With HSE06 on r²SCAN+rVV10 geometries, we obtain for P21/c ZrO₂ with 6.25% of the cations replaced by Sr and 6.25% by Mo (fully relaxed Zr₂₈Sr₂Mo₂O₆₄ supercell, one special quasi-random structure) (remark: not checked against measurements) a calculated band gap (counting any defect levels) of 3.14 eV. Calculations on Al-site Zr (ZrAl) in wurtzite aluminium nitride (charge 0, spin 1/2, about Cs symmetry, nucleus: N with 3 Al at 1.87 Å and 1 Zr at 2.22 Å, 2.22 Å from the atom with the most spin) with hybrid DFT (HSE06) yield a principal ¹⁴N hyperfine value (smallest in size) of 0.43 MHz, a principal ¹⁴N hyperfine value (middle in size) of -4.17 MHz, a principal ¹⁴N hyperfine value (largest in size) of -4.47 MHz and a core-polarization part of the isotropic ¹⁴N hyperfine coupling of -0.56 MHz. With optB88-vdW//rev-vdW-DF2, we obtain for O₃ on CH₂CHCH₂/Rh(211) at a precoverage of 2.8 CH₂CHCH₂/nm² (lateral cell area: 1.07 nm²) (remark: the same calculation in rev-vdW-DF2 missed its lab check on clean surfaces; an adsorbed state may be short-lived; it may split as it lands) an adsorption energy (negative if bound) of -2.88 eV and a change in adsorption energy from the clean surface (positive if weaker) of 0.25 eV. Calculations on a surface Ni atom (bonded to 9 Ni, and to C and Co of the adsorbate; 0.1 Å above the adsorbate-free surface's top heavy atom) beside the adsorbed product of the step CoCp(CO)2 → Co(C5H5)(CO)* + CO* on bare Ni(111) (coverage 1.20 per nm²) with PBEsol ΔSCF on r²SCAN+rVV10 geometries (remark: its lab check passed, but had no case like this; the product may have lower forms; about the mean of a spin-split line) yield a core-level Ni 2p3/2 binding-energy shift (relative to the substrate's own line) of 0.09 eV.